Simulation summary

Formula, Case, Theory, Remark, Result
a-SiO2 with 4.1 surface OH sites per nm², "band of the bend of OH bonded to Si (mixed with the motion of the slab's own bonds; the 3rd highest in wavenumber of 3 such; one mode per cell) at the reacting site before the step O-H* + SiMe2(NMe2)2 → O-SiMe(NMe2)2* + CH4, cell area 1.5 nm²", rev-vdW-DF2, "not checked against measurements; one small patch, and a learned potential made the glass; less sure, as it couples to atoms that were held", IIR per cell (E ⊥ surface) 15 km/mol
hydroxylated monoclinic HfO2(-111) slab carrying 2.3 bridging and 2.3 terminal OH groups per square nanometer, "band of the bend of OH bonded to two Hf (the 4th highest in wavenumber of 4 such; one mode per cell) at the reacting site after the step O-H* + Si(nPr)Cl3 → O-Si(nPr)Cl2* + HCl, cell area 1.3 nm²", DFT (PBEsol), such values missed their lab check in r2SCAN+rVV10; the product may have lower forms, ν̃_harm 813 cm-1